DFT results

When the (30-1) surface of Ag2B2SeS3 [C2] (ending in S over Ag2B2SeS) is calculated with r2SCAN, the calculated band gap at the surface is 1.52 eV.

When S on the F site in monoclinic ZnRhF5 [#15] (Wyck. 4e, frac. coords [0, 0.12, 0.25]) is calculated with r2SCAN with HSE06 band edges, the number of unpaired spins in charge state +1 is 0.00, the number of unpaired spins in charge state 0 is 1 and the number of unpaired spins in charge state -1 is 0.00.

We ran r2SCAN on a (20-1)-oriented surface of monoclinic Hf5S8 [#12] (terminated by 4 S over 4 Hf) and found that its work function φ is 5.1 eV.

We ran r2SCAN+rVV10 on a (0001)-oriented surface of trigonal Ge2Te3 [#162] (terminated by 3 Te over Ge) and found that its work function φ is 5.1 eV.

When a (010)-oriented surface of orthorhombic LaI3 [#63] (terminated by I over 2 I, from the bulk band edges) is calculated with r2SCAN+rVV10, the ionisation energy is 6.2 eV.

We ran r2SCAN+rVV10 on a (0001)-oriented surface of rhombohedral BiSb3Te6 [#160] (terminated by Te over Bi, from the bulk band edges) and found that its electron affinity (EA) is 4.5 eV.

When antisite Si on the Zr sublattice in zircon-type ZrSiO4 (under the most favorable growth conditions for the defect) is calculated with r2SCAN with HSE06 band edges, the energy of defect formation with the Fermi level at the gap centre is 4.51 eV.

When Al on the Zn site in cubic ZnRh2Se4 [#227] is calculated with r2SCAN with HSE06 band edges, the charge-state transition level (+/0) referenced to the VBM is 1.11 eV and the charge-state transition level (+/0) under the CBM is 0.22 eV.

When Li on the Zn site in tetragonal Cd3ZnTe4 [#121] is calculated with r2SCAN+rVV10 with HSE06 band edges, the charge-state transition level (0/−) referenced to the VBM is 0.06 eV and the charge-state transition level (0/−) under the CBM is 1.65 eV.

When the vacancy–La complex (V_{Ca}–La_{Ca}) in fluorite CaF2 is calculated with HSE06 (remark: the host may rearrange around La_Ca(-2); some electrons of La_Ca(-2) may be the host's own; a lower state of La_Ca(-2) may be missing), the complex binding energy for Fermi level at the conduction band minimum (positive = bound) is -0.45 eV.

We ran r2SCAN+rVV10 on a (10-12)-oriented surface of hexagonal CaCuBi [#194] (terminated by CuBi over 2 Ca) and found that its surface energy per unit area is 0.8 J m⁻².

When interstitial Mg in MgGaF5 [C2221] is calculated with r2SCAN with HSE06 band edges (remark: further charges may be stable), the zero-phonon line (ZPL) for hole capture at q = +1 is 5.62 eV, the relaxation energy for hole capture in charge state +1 is 2.51 eV, the average phonon energy ⟨ħω⟩ for hole trapping at a defect of charge +1 is 54 meV, the lower-bound estimate of the Huang–Rhys parameter S for hole trapping in charge state +1 is 46.8, the classical NMP hole-capture barrier (initial charge state +1) is 0.96 eV and the peak emission energy E_em for hole capture at charge +1 (if radiative) is 3.10 eV.

We ran r2SCAN+U on a (100)-oriented surface of triclinic BaFe2(P2O7)2 [#2] (terminated by O over half a layer of Ba and P, from the bulk band edges) and found that its electron affinity (EA) is 5.0 eV.

When a neutral vacancy on the Cu sublattice in tetragonal Sc2Mg2Cu2AuZn [#115] (1a site (0, 0, 0), Cu-rich conditions) is calculated with r2SCAN, the defect formation enthalpy ΔH_f is 0.6 eV.

We ran HSE06 on the Si–Mg complex (Si_{In}–Mg_{In}) in bixbyite In2O3 and found that its complex binding energy for Mg_{In}^{0} + Si_{In}^{+} → (Mg_{In}-Si_{In})^{+} (positive = bound) is 0.67 eV and its complex binding energy for Mg_{In}^{-} + Si_{In}^{+} → (Mg_{In}-Si_{In})^{0} (positive = bound) is 0.45 eV.

We ran r2SCAN on a (101)-oriented surface of tetragonal KReO4 [#88] (terminated by K over O) and found that its perpendicular relaxation of the outermost potassium atoms away from the slab's central plane is -0.22 Å.